Simulation summary

YPt2B2 (Fddd) | MACE-MPA-0 (machine-learned potential) (remark: doubtful: it relaxed to a cell whose proportions differ from the given one's by over 8%) | lowest Γ-point phonon frequency excluding acoustic modes (imaginary reported as negative): 51.68 cm^-1
MnLi2SiTe4 (I-42m) | PBEsol | lowest Γ-point phonon frequency excluding acoustic modes (imaginary reported as negative): 40.84 cm^-1
Ag2Cu3 (R-3m) | PET-OMat-S (machine-learned potential) | lowest Γ-point phonon frequency excluding acoustic modes (imaginary reported as negative): 46.54 cm^-1
ScAl6BN8 (P3m1) | PET-OMat-S (machine-learned potential) | lowest Γ-point phonon frequency excluding acoustic modes (imaginary reported as negative): 61.83 cm^-1
copper selenide Cu$_{3}$Se$_{2}$ (R32) | HSE06 | lowest Γ-point phonon frequency excluding acoustic modes (imaginary reported as negative): 102.5 cm^-1
intermetallic BaAgGa$_{3}$ (I4mm) | PET-OMat-S (machine-learned potential) | lowest Γ-point phonon frequency excluding acoustic modes (imaginary reported as negative): 58.97 cm^-1
C$_{7}$H$_{3}$F$_{2}$As (P2$_{1}$/m) | rVV10 | lowest Γ-point phonon frequency excluding acoustic modes (imaginary reported as negative): 26.89 cm^-1
strontium barium niobium oxide SrBaNb$_{2}$O$_{6}$ (P4/mmm) | SevenNet-l3i5 (machine-learned potential) | lowest Γ-point phonon frequency excluding acoustic modes (imaginary reported as negative): 58.81 cm^-1
W4Ag (I4/m) | PBEsol | lowest Γ-point phonon frequency excluding acoustic modes (imaginary reported as negative): 121.8 cm^-1
intermetallic Ru$_{2}$MoNiAl$_{4}$ (P4mm) | PBEsol | lowest Γ-point phonon frequency excluding acoustic modes (imaginary reported as negative): 103.9 cm^-1
PbHgCu$_{2}$S$_{3}$Se (Cm) | PET-OMAD-S (machine-learned potential) | lowest Γ-point phonon frequency excluding acoustic modes (imaginary reported as negative): 42.68 cm^-1
C$_{28}$H$_{20}$N$_{2}$O$_{4}$ (C2/c) | PET-OMat-S+D3(BJ) (machine-learned potential) | lowest Γ-point phonon frequency excluding acoustic modes (imaginary reported as negative): 30.95 cm^-1